Task: estimate the LAK on r2SCAN geometries result for an O atom (bonded to 1 In and 2 Ga; to 1 In, 2 Ga and 1 Zn without the defect; 2.49 Å from the defect) at an O vacancy (charge 0; the missing O was bonded to 2 In, 1 Ga and 1 Zn; nearest metals In at 2.0 Å, In at 2.1 Å, Ga at 2.4 Å, Zn at 2.4 Å and In at 3.2 Å) in amorphous InGaZnO4 (remark: such values missed their lab check; a learned potential made the glass).
Answer: quadrupole coupling C_Q of ¹⁷O 3.97 MHz

Task: estimate the r2SCAN+rVV10 result for the reaction O-WF5* + AlHMe2 → O-WHF4* + AlMe2F (ligand swap with a co-reactant; following O-H* + WF6 → O-WF5* + HF; the grafted W is bonded to one O of the surface) on hydroxylated (101) surface of α-cristobalite SiO2, 4.9 OH nm⁻², all single silanols (1.63 nm² supercell).
Answer: W-H distance at the transition state (a bond that the reaction forms) 2.44 Å, Al-F distance at the transition state (a bond that the reaction forms) 2.64 Å, H-Al distance at the transition state (a bond that the reaction breaks) 1.68 Å, W-F distance at the transition state (a bond that the reaction breaks) 1.86 Å and lower bound on the transition state's imaginary frequency 160 cm-1

Q: What does ωB97M-V/SMD//B3LYP-D4 with 12 explicit outer waters give for [CuI(H2O)4]+ in water (square pyramidal, doublet)?
A: The total intrinsic atomic orbital charge on the outer waters is 0.50 e.

Q: What does HSE give for an interstitial nickel atom (Ni_i) in 4H-SiC (in the most stable geometry along its diffusion pathway) (remark: not checked against measurements)?
A: The relaxation volume (charge 0) is 8.4 Å³.

Task: estimate the r2SCAN on HSE06 geometries result for Zn on Si's site next to interstitial Cu in diamond cubic Si [Fd-3m] (charge 0, spin 1/2, about Cs symmetry, nucleus: Si with 4 Si at 2.35 to 2.36 Å, 3.86 Å from the atom with the most spin, mean of 2 alike).
Answer: net spin on the atom (in its Voronoi cell) 0.024 electrons

Task: estimate the r2SCAN on HSE06 geometries result for a vacancy of P in zinc-blende InP [F-43m] (charge +2, spin 1/2, about C3v symmetry, nucleus: In with 3 P at 2.51 Å, 4.64 Å from the atom with the most spin) (remark: this charge is never the stable one; the isotropic part lacks core polarization; in a test radical the isotropic part was over 25% off the all-electron value).
Answer: isotropic ¹¹⁵In hyperfine coupling a 42.0 MHz and axial ¹¹⁵In hyperfine coupling b (A∥ = a + 2b) 33.3 MHz

Q: What does r2SCAN on r2SCAN+rVV10 geometries give for a Si atom (bonded to 4 Cl, and to N of the surface) of intact adsorbed SiCl4 on bare β-Si3N4(0001) (coverage 0.67 per nm²) (remark: the surface is metastable, as it has a lower form; at best metastable, as a reacted form is lower)?
A: The Bader charge of Si (ground state) is 2.85 e.

Task: estimate the PBE0-D4//rev-vdW-DF2 result for solid Zn(C8H11N2)(Et) (C8H11N2 has SMILES CC(C)N=Cc1ccc[n-]1) (crystalline molecular solid, P21/c symmetry, primitive-cell Z = 4) (remark: the same calculation in rev-vdW-DF2 missed its lab check on differences between like compounds).
Answer: static sublimation energy (no vibrations) 102.9 kJ/mol, sublimation enthalpy at 298 K (estimated as the static energy minus 2RT) 98.0 kJ/mol and D4 dispersion part of the static sublimation energy 100.7 kJ/mol

Q: What does r2SCAN-D4//ωB97X-D3(BJ) give for the gas-phase ion-pair formation e⁻ + SbPhCl2 → SbPhCl⁺ + Cl⁻ + e⁻ (remark: not checked against measurements)?
A: The thermochemical threshold energy at 0 K is 7.17 eV.

Q: What does PBE0-D3(BJ)//ωB97X-D3(BJ) give for gaseous MoCl3(PMe3)2 (name: trichlorobis(trimethylphosphine)molybdenum)?
A: The electronic energy of the doublet relative to the quartet is 0.29 eV.

Q: What does PBEsol + defect scattering theory give for the niobium self-interstitial (Nb_i) in Nb3Al [Pm-3n] (after kicking one aluminum atom out of its site) (remark: not checked against measurements; the lattice has imaginary phonons in one or more functionals; may not be converged with the cell's size; less reliable, as a host atom has left its site; may depend on the cell's size)?
A: The residual resistivity in the dilute limit is 71.8 μΩ cm per at.%.

Q: What does rev-vdW-DF2 give for CH3OH adsorbed on Si-terminated MnP-type RhSi(011) (axes b < a < c) (remark: this method missed its lab check)?
A: The adsorption energy (negative if bound) is -0.90 eV and the formation energy (against CH4(g), H2O(g) and H2(g)) is 0.28 eV.

Task: estimate the ωB97X-D3(BJ) result for the gas-phase silyl-transfer TS leading from the reactants AlF3 and SiH4 to the products Al(SiH3)F2 and HF (via the spin-singlet route).
Answer: Al-F distance (breaking bond) 1.86 Å, Al-F Mayer bond order (breaking bond) 0.56, H-Si distance (breaking bond) 2.05 Å, H-Si Mayer bond order (breaking bond) 0.27, Al-Si distance (forming bond) 2.54 Å and Al-Si Mayer bond order (forming bond) 0.68

Task: estimate the DLPNO-CCSD(T)/CBS//B3LYP-D4 plus ωB97M-V/SMD solvation result for Si-Br bond cleavage in SiH2(SiH3)-Br (cluster model of halogen-etched Si) by aqueous OH⁻ (adduct-free direct pathway, 1 M etchant, 3 added explicit waters) (remark: this method missed its lab check; no saddle was found, so a constrained structure stands in for it).
Answer: Gibbs energy of the transition state relative to the separated reactants (Si-O forms, Si-Br breaks and H transfer, 25 °C) 33.9 kJ/mol

Q: What does LAK on r2SCAN geometries give for an O atom (bonded to 1 In and 2 Ga; 3.03 Å from the defect) at interstitial H (charge +1; as a hydroxyl; nearest metals In at 2.6 Å, In at 2.6 Å, In at 3.0 Å, Ga at 3.2 Å and In at 3.8 Å) in a-In–Ga–Zn–O with cation ratio In:Ga:Zn = 3:1:1 (remark: such values missed their lab check; a learned potential made the glass)?
A: The quadrupole coupling C_Q of ¹⁷O is 4.54 MHz.

Task: estimate the transition-state theory on r2SCAN+rVV10 result for the reaction O-H* + HfCp2Me2 → O-Hf(C5H5)Me2* + CpH (HfCp2Me2 = bis(cyclopentadienyl)dimethylhafnium) at a full inhibitor layer of bis(dimethylamino)dimethylsilane (bound by SiMe2(NMe2)2 + H* → SiC4H12N* + C2H7N; 1.7 per nm²), less one molecule per cell, on a-HfO2 slab with 6.7 surface OH per nm² (1.19 nm² periodic slab, gas held at 10 Pa) (remark: not checked against measurements; from a constrained structure, not a true saddle; includes a rearrangement of the surface; one patch of a glass that a learned potential made; with estimated vibrations).
Answer: log10 of the net rate per site in s⁻¹, ignoring competing reactions (150 °C) -12.2, log10 of the net rate per site in s⁻¹, ignoring competing reactions (250 °C) -10.3 and log10 of the net rate per site in s⁻¹, ignoring competing reactions (350 °C) -9.1

Q: What does HSE give for a vacancy of O next to a vacancy of O in wurtzite ZnO [P63mc] (net spin 1 μB at charge +3 and 0 μB at charge +2) (remark: one charge is never the lowest (negative U); the pair isn't bound at some charges)?
A: The mass-weighted displacement ΔQ between the charge states (+3/+2) is 5.73 amu^½ Å and the largest displacement of an atom between the charge states (+3/+2) is 0.43 Å.

Q: What does transition-state theory on CCSD(T)//PBE0-D3(BJ) give for the gas-phase reaction TaEt5 + NH3 → TaEt4(NH2) + C2H6 (remark: not checked against measurements; the barrier from the reactants' complex may be much higher)?
A: The log10 of the rate per molecule in s⁻¹ under 100 Pa of the co-reactant (200 °C) is -2.3, the log10 of the rate per molecule in s⁻¹ under 100 Pa of the co-reactant (300 °C) is -1.5 and the log10 of the rate per molecule in s⁻¹ under 100 Pa of the co-reactant (400 °C) is -0.9.

Q: What does scalar-relativistic r2SCAN give for an isolated pair of neutral Si and Se atoms (lowest electronic state found, spin-unrestricted)?
A: The net number of unpaired spins (1.8 Å apart) is 0.00 and the net number of unpaired spins (2 Å apart) is 0.00.

Q: What does optB88-vdW//rev-vdW-DF2 give for CHOH adsorbed on Mo/N-terminated β-Mo2N(001) (remark: the same calculation in rev-vdW-DF2 missed its lab check; the program warned about an electronic state; some starts fell apart, so it may be short-lived)?
A: The formation energy (against CH4(g), H2O(g) and H2(g)) is 1.01 eV.

Q: What does rev-vdW-DF2//r2SCAN+rVV10 give for the reaction C4H10O3P* → C4H9* + HO3P* at a full inhibitor layer of butylphosphonic acid (bound by BuPO3H2 → PC4H10O3* + ½ H2; 5.4 per nm²) on bare Cu(111) slab (surface cell area 1.48 nm²) (remark: r2SCAN+rVV10 missed its lab check on layers' densities and losses; a higher saddle may lie on the way; a surface atom is also pulled from its site; other bonds change too)?
A: The activation barrier is 2.76 eV.

Q: What does HSE give for the Σ99 (771)[1-10] symmetric tilt grain boundary in diamond-cubic Ge (remark: not checked against measurements; a lower structure may exist; may depend on the cell's size)?
A: The work of separation is 2.03 J/m².

Q: What does ωB97M-V/SMD//B3LYP-D4 give for the first intermediate in the aqueous cleavage of the In-O bond of In(OH)2(H2O)-OIn(OH)2(H2O) (a cluster model of In2O3) by oxalic acid (3 further explicit waters, etchant at 1 mol/L, a path on which the metal first binds the new group; at this point: with the bond whole and a new group other than water on the metal)?
A: The In-O Wiberg bond order (bond to the leaving group) is 0.35, the intrinsic atomic orbital charge on the central In is 1.59 e and the intrinsic atomic orbital charge on the leaving O is -0.87 e.

Task: estimate the r2SCAN ΔSCF on r2SCAN+rVV10 geometries result for a Si atom (in C4H12N2Si; bonded to 2 N, and to 2 Ru of the surface) of reacted SiH2(NMe2)2 (split into C4H13N2Si (on Ru) and H (on Ru)) on Ru(0001) (clean surface) (adsorbed at a surface density of 0.99 × 10¹⁴ per cm²) (remark: its lab check passed, but had no case like this; other products may be lower).
Answer: core-level Si 2p3/2 binding energy (from the Fermi level, calibrated to one measured line) 100.09 eV

Task: estimate the PBEsol + Boltzmann transport with a constant mean free path result for spinel CuRh2S4 (at the r2SCAN equilibrium geometry) (remark: the same calculation in r2SCAN missed its lab check; the mean Hall coefficient's sign depends on the scattering that is assumed).
Answer: ordinary weak-field Hall coefficient at 295 K (negative if electron-like) 1.33 ×10⁻¹⁰ m³/C

Task: estimate the r2SCAN with semicore states result for an In atom (bonded to 5 O at 2.05 to 2.24 Å) in In2O3 in the amorphous state (melt-quench model no. 1, without defects) (remark: such values missed their lab check, which had only other elements; a learned potential made the glass).
Answer: quadrupole coupling C_Q of ¹¹⁵In -307 MHz

Task: estimate the GGA-PBEsol result for tetragonal ZrO2 in P42/nmc with Al at 6.25% and Y at 6.25% of the cation sites and O vacancies at 3.12% of the O sites for charge neutrality (relaxed lattice parameters and positions (zero stress), one Zr28Al2Y2O62 SQS, no configurational averaging) (remark: not checked against measurements).
Answer: shortest edge of the pseudocubic cell 5.067 Å, middle edge of the pseudocubic cell 5.090 Å and longest edge of the pseudocubic cell 5.121 Å

Task: estimate the DFT-LDA result for an AcBbA BcCaB-stacked α-In2Se3 bilayer with the fourfold-coordinated sides facing inward (8 GPa out-of-plane compression, bottom-to-top site notation, anions capitalized) (remark: not checked against measurements; a layer's own planes slip at some shifts, so it may keep its form only by symmetry; the stacking is a saddle in r2SCAN+rVV10 once the layers' own planes may shear).
Answer: valence band maximum relative to the vacuum above -6.621 eV and conduction band minimum relative to the vacuum above -6.051 eV

Task: estimate the ωB97M-V/SMD//B3LYP-D4 with 12 explicit outer waters result for [HfF3(OH)3]²⁻(aq) (singlet octahedral complex).
Answer: total intrinsic atomic orbital charge on the outer waters -0.60 e

Q: What does r²SCAN give for interstitial boron (B_i) diffusion in Ti2AlC [P63/mmc] (at the highest saddle for diffusion within the (001) plane, B next to 3 Al and 2 Ti, host Al displaced off the lattice sites) (remark: rough, from a coarse k-mesh)?
A: The relaxation volume is -0.2 Å³.

Task: estimate the r²SCAN result for a Zn atom (bonded to 3 O; 3.89 Å from the defect) at an O vacancy holding one H (charge +1; as H on metal; the missing O was bonded to 4 Zn; nearest metals Zn at 1.7 Å, Zn at 2.1 Å, Zn at 2.8 Å, Zn at 3.2 Å and Zn at 3.6 Å) in amorphous gallium zinc oxide with an atomic Ga:Zn ratio of 1:5 (remark: such values missed their lab check; a learned potential made the glass; includes a lasting rearrangement of the glass).
Answer: quadrupole coupling C_Q of ⁶⁷Zn 51.0 MHz and field-gradient asymmetry η 0.28

Task: estimate the scalar-relativistic LDA result for a single gas-phase pair of neutral K and Ti atoms (lowest state identified, atoms colliding head-on, vs. initial relative kinetic energy) (remark: not checked against measurements).
Answer: distance of closest approach (at 1 eV) 1.949 Å, distance of closest approach (at 3 eV) 1.759 Å, distance of closest approach (at 10 eV) 1.508 Å, distance of closest approach (at 30 eV) 1.246 Å, distance of closest approach (at 100 eV) 0.941 Å and distance of closest approach (at 300 eV) 0.712 Å